Calculated properties

TaSiGe (P3112) | HSE03 | atomic volume 15.2 Å³/atom
Be3Hg2S3Te2 (I-4m2) | PET-MAD-S 1.6 (machine-learned potential) | incompressibility 64 GPa
HfPtSSe3 (Cm) | M06 | calculated minimum direct band gap 2.728 eV | median energy of optical transitions 5.180 eV
Ni2SiO4 (Fd-3m), -1.5% uniaxial strain along [111] | MVS | magnetic moment per atom 0.57 μB per atom
FePt3Ni2 (P1), P1 order | PBEsol+DMFT | maximum long-time d-shell magnetic moment in the paramagnetic phase 2.839 μ_B | highest instantaneous on-site magnetic moment of the d electrons 2.996 μ_B
chromium gallium nitride Cr3GaN (Cmcm) | MACE-MPA-0 (machine-learned potential) | atomic volume 11.0 Å³/atom
ordered Li0.5Na0.5PbCl3 (R3), R3-ordered, unlike-pair fraction 38% | hybrid DFT (HSE06) | calculated Eg 4.49 eV
ordered Rb0.5K2.5P (P3m1) | PET-OMat-S (machine-learned potential) | ΔHf -0.21 eV per atom
ordered Sn1.5GeSi0.5N4 (R3m), uniaxial strain ∥ [1-100]: +1% | PET-OMat-S (machine-learned potential) | atomic volume 11.6 Å³/atom
yttrium indium gallium arsenide Y2InGa2As5 (I4mm) | MACE-MPA-0 (machine-learned potential) | lowest zone-center optical phonon frequency (negative if imaginary) -96.81 cm^-1
Mo3Ru3Ga2 intermetallic (R3m) | DFT (PBEsol) | atomic volume 14.2 Å³/atom
Pt3Ni3Mg2 intermetallic (Pmmm), same cell size and shape as Pt3Ni3Zn2 | SevenNet-0 (machine-learned potential) | VRH shear modulus G 48.06 GPa | Hill-averaged Young's modulus 132.9 GPa | νH 0.383 | polycrystalline longitudinal sound velocity 4.504 km/s | vt (polycrystal) 1.962 km/s | θD from elastic constants 277.3 K
MgMnRhPt intermetallic (F-43m) | DFT (PBEsol) | θD from elastic constants 361.0 K
Ti5Au intermetallic (C2/m) | DFT (r2SCAN) | atomic volume 16.8 Å³/atom
Cu2Cr3VS8 (R-3m) | hybrid DFT (HSE06) | magnetic moment per atom 0.66 μB per atom
MnCuCo4Sn2 intermetallic (P4/mmm), biaxially strained by +1.5% in the (001) plane | PBEsol+SOC | magnetic moment per atom 0.70 μB per atom
CoPt2 intermetallic (I4/mmm), biaxially strained by -1% in the (001) plane | DFT (PBEsol) | out-of-plane strain normal to (001) 1.066 %
manganese beryllium selenide MnBeSe2 (P-4m2), uud spin arrangement | r2SCAN0 | highest spin magnetic moment among all atomic sites 4.490 μ_B | E − E(FM start) -56.47 meV per Mn atom
calcium zinc germanide CaZnGe (P63/mmc) | DFT (PBEsol) | atomic volume 21.0 Å³/atom
manganese iron silicide MnFe3Si4 (R3) | MACE-MPA-0 (machine-learned potential) | stiffness matrix element C44 119.8 GPa | νH 0.202 | polycrystalline longitudinal sound velocity 7.203 km/s | vt (polycrystal) 4.400 km/s | θD from elastic constants 650.0 K
cesium thallium tantalum selenide CsTl2TaSe4 (I-42m) | DFT (PBEsol) | ΔHf -0.71 eV per atom
Sc4CSeS2 (P-1), biaxially strained by +1.2% in the (001) plane | DFT (r2SCAN) | first-shell C bond distance (max.) 2.417 Å | out-of-plane strain normal to (001) -0.774 %
Fe2Li6CuAg intermetallic (Cm) | PET-OMat-S (machine-learned potential) (remark: without LO-TO splitting) | highest-frequency Γ mode without LO–TO splitting 429 cm^-1
ordered Hf0.75Zr0.25Sb0.5As0.5 (P3m1) | hybrid DFT (HSE06) | density of states within about 0.4 eV of the Fermi energy 0.222 states/eV per atom